DFT results

| crystal | case | functional | remark | result |
|---|---|---|---|---|
| GaN | pair made of In on the Ga site and a vacancy on the N sublattice, total magnetic moment 0 μB for q = +1 and 1 μB for q = 0 | HISS | such values missed their lab check | emission FWHM at 0 K for hole capture in charge state 0 0.41 eV |
| K/Cu(100) (single adatom) | - | transition-state theory on RPBE with r2SCAN+rVV10's prefactor | the same calculation in r2SCAN+rVV10 missed its lab check on barriers; the saddle is unconfirmed; only a scale, as the barrier is under 3 kT | surface-diffusion hop rate per path, lowest-barrier direction, 25 °C 3e+11 s⁻¹; surface-diffusion hop rate per path, lowest-barrier direction, 100 °C 3.8e+11 s⁻¹; surface-diffusion hop rate per path, lowest-barrier direction, 250 °C 5.1e+11 s⁻¹; surface-diffusion hop rate per path, lowest-barrier direction, 400 °C 6e+11 s⁻¹ |
| amorphous InZnO_x (In/Zn = 1/3) | Zn atom (neighbours O at 1.90, 1.93 and 2.11 Å; H at 1.55 Å; nearest metal Zn at 2.55 Å; 1.55 Å from the defect) at an O vacancy holding one H (charge -1; as H on metal; the missing O was bonded to 1 In and 3 Zn; nearest metals Zn at 1.5 Å, Zn at 2.0 Å, Zn at 2.1 Å, In at 2.1 Å and In at 3.5 Å) | LAK ΔSCF on r2SCAN geometries | not checked against measurements; a learned potential made the glass; it may ionize in a larger cell; metals trap two of the electrons, and in HSE06 such forms are almost never as stable as charge +1; without the cell's charged background, about 0.2 eV higher per unit of positive charge | Zn 2p core-level shift (CLS) from the mean Zn binding energy in the pristine film 0.22 eV |
| an adlayer of C2H4 on Si-terminated MnP-type RhSi(011) (axes b < a < c) | 1.58 nm² cell | r2SCAN+rVV10//rev-vdW-DF2 | not checked against measurements; the surface itself rearranges; at best metastable in rev-vdW-DF2; a forced packing, past saturation | mean adsorption energy per adsorbate at 6.9 per nm² (negative values mean binding) -0.39 eV |
| gaseous Ru(allyl)2 | - | ωB97M-V//PBE0-D3(BJ) | a ground state's spin is unsure | energy of the triplet relative to the singlet 8.8 kJ/mol |
| ZrO2 + 3.12 at.% Ba (cation basis), orthorhombic Pbca, antipolar, with 1.56% of O sites empty to balance the dopant charge | εxx = εyy = -1% referred to the polar phase's (001) plane, this phase's own lowest-energy orientation, one SQS realization, Zr31BaO63 | DFT (PBEsol) | not checked against measurements | energy referenced to the polar Pca21 film -16.2 meV per formula unit |
| adsorbed Al(CH3) on the (111) surface of rhodium | supercell area of 1.01 nm² | rev-vdW-DF2 | - | work function at a coverage of 9.9 per nm² 4.51 eV; adsorbate Bader charge, averaged over the adlayer, at 9.9 adsorbates/nm² 1.24 e; work function at a coverage of 11.9 per nm² 3.74 eV; adsorbate Bader charge, averaged over the adlayer, at 11.9 adsorbates/nm² 1.22 e |
| Mo(110) (clean surface) | S atom (bonded to H and C, and to 2 Mo of the surface) of intact adsorbed PhSH, surface coverage 0.89 nm⁻² | RPBE ΔSCF on r2SCAN+rVV10 geometries | not checked against measurements; at best metastable, as a reacted form is lower | core-level S 2p3/2 binding-energy shift (relative to S bonded to H and C in gaseous PhSH, after adding the adsorbate-free surface's work function) -0.82 eV |
| non-crystalline In–Ga–Zn oxide with [In]:[Ga]:[Zn] = 1:3:6 | O atom (bonded to 2 Ga and 1 Zn at 1.84 to 2.12 Å), pristine, quenched model 2 | DFT (r2SCAN) | such values missed their lab check; a learned potential made the glass | C_Q(¹⁷O) -4.56 MHz; η (EFG) 0.15 |
| solid Ru(C5H4F)2 (C5H4F has SMILES Fc1cc[cH-]c1) | molecular crystal, space group P21/c, 4 formula units per primitive cell, hypothetical packing copied from the Fe analogue | r2SCAN+rVV10//rev-vdW-DF2 | the same calculation in rev-vdW-DF2 missed its lab check on differences between like compounds | static-lattice sublimation energy 108.6 kJ/mol; heat of sublimation at 298 K 102.7 kJ/mol |
| dissociative attachment process e + BeBr2 → Br⁻ + BeBr in the gas phase | - | PBE0-D3(BJ)//ωB97X-D3(BJ) | not checked against measurements | 0 K thermochemical limit for the reaction 1.46 eV |
| reaction Ti(C6H6)2(g) + 1/2 [Al(N(CH3)2)3]2(g) + 33/2 H2(g) → TiAl(s) + 3 CH3NCH2(g) + 12 CH4(g) | - | r2SCAN+rVV10//rev-vdW-DF2 | this method missed its lab check, putting depositions too far uphill | ΔE_rxn (electronic) -9.42 eV; reaction free energy ΔG(T = 200 °C, pi = 1 bar for each gas) -6.92 eV; reaction free energy ΔG(T = 300 °C, pi = 1 bar for each gas) -6.86 eV; reaction free energy ΔG(T = 400 °C, pi = 1 bar for each gas) -6.74 eV |